Calculated properties

| Compound | Symmetry | Case | experiment | Functional | Remark | Result |
|---|---|---|---|---|---|---|
| SrHfC4 (strontium hafnium carbide) | C2/m, #12 | - | - | DFT-PBE | - | V/N 14.0 Å^3/atom |
| ordered Sr0.5Ca0.5O | R-3m, #166 | - | - | DFT (LDA) | without LO-TO splitting | highest-frequency Γ mode without LO–TO splitting 462 1/cm |
| wurtzite CdSe | P63mc | - | band gap = 1.74 eV (α, 298 K) | DFT (LDA) | - | calculated band-gap energy 0.47 eV |
| Mg2CdZn3O6 (magnesium cadmium zinc oxide) | P3m1, #156 | - | - | HSE03 | - | calculated lowest direct bandgap 2.779 eV |
| Co2PtNi intermetallic | C2/m, #12 | +3.6% biaxial strain in the (001) plane, other dimensions held | - | MACE-MPA-0 (machine-learned potential) | - | E_strained − E_unstrained 43.65 meV/atom; direction-averaged in-plane stress σ_ip (positive for tension) 14.35 GPa |
| LaYSc2O6 (lanthanum yttrium scandium oxide) | P-3m1, #164 | +2% biaxial strain in the (10-10) plane | - | DFT (LDA) | - | hole effective mass m_h* harmonically averaged over directions 1.496 m0 |
| alpha-N4Si3 | - | -3% biaxial strain in the (0001) plane | N4Si3 (amorphous): electron mass = 0.5 m_e (film, approximate value) | DFT-PBE | doubtful | electron effective mass 0.79 m0 |
| ordered LaGa0.5Al0.5O3 | C2/m, #12 | -1% biaxial strain in the (001) plane | - | DFT (LDA) | - | E_strained − E_unstrained 3.110 meV/atom; direction-averaged in-plane stress σ_ip (positive for tension) -4.310 GPa |